Simulation summary

## AgCuCs2O2 (Fmmm)
r²SCAN+D3(BJ) results
CsAgO–CsCuO mixing energy (I4/mmm endmembers as reference): -7.240 meV per atom